Calculated properties

| Compound | Case | Theory | Remark | Result |
|---|---|---|---|---|
| H_i defect in amorphous In-Zn oxide, cation ratio In:Zn = 1:2 | structure 3, 156 atoms per cell | HISS + transition-state theory with r2SCAN prefactors | a learned potential made the glass; the activation energy is too high, to judge by measurements; the highest saddle's energy is only estimated | defect diffusivity at 100 °C in charge state +1, as log10(D in cm²/s) -20.0; defect diffusivity at 200 °C in charge state +1, as log10(D in cm²/s) -16.0; defect diffusivity at 300 °C in charge state +1, as log10(D in cm²/s) -13.3; defect diffusivity at 400 °C in charge state +1, as log10(D in cm²/s) -11.4 |
| H_i defect in amorphous In-Ga oxide, cation ratio In:Ga = 2:1 | sample-averaged | HSE06 (relaxed in HSE06) + transition-state theory with r2SCAN prefactors | a learned potential made the glass; the activation energy is too high, to judge by measurements | defect diffusivity at 100 °C in charge state +1, as log10(D in cm²/s) -18.8; defect diffusivity at 200 °C in charge state +1, as log10(D in cm²/s) -15.1; defect diffusivity at 300 °C in charge state +1, as log10(D in cm²/s) -12.7; defect diffusivity at 400 °C in charge state +1, as log10(D in cm²/s) -11.0 |
| O-vacancy defect in an a-In-Zn-O film composition of In:Zn = 1:1 (atomic) | structure 6, 162 atoms per cell | HISS + transition-state theory with r2SCAN prefactors | a learned potential made the glass; not checked against measurements | common logarithm of the defect's effective diffusion coefficient in cm² s⁻¹, 100 °C, EF = EC, trapping at charge 0 included -19.8; common logarithm of the defect's effective diffusion coefficient in cm² s⁻¹, 200 °C, EF = EC, trapping at charge 0 included -15.8; common logarithm of the defect's effective diffusion coefficient in cm² s⁻¹, 300 °C, EF = EC, trapping at charge 0 included -13.2; common logarithm of the defect's effective diffusion coefficient in cm² s⁻¹, 400 °C, EF = EC, trapping at charge 0 included -11.5 |
| O vacancy in low-density a-InGaZnO₄ (density 4.75 g/cm³) | structure 3, 168 atoms per cell | r2SCAN + transition-state theory | a learned potential made the glass; not checked against measurements | defect diffusivity at 100 °C in charge state +2, as log10(D in cm²/s) -21.6; defect diffusivity at 200 °C in charge state +2, as log10(D in cm²/s) -16.9; defect diffusivity at 300 °C in charge state +2, as log10(D in cm²/s) -13.9; defect diffusivity at 400 °C in charge state +2, as log10(D in cm²/s) -11.8 |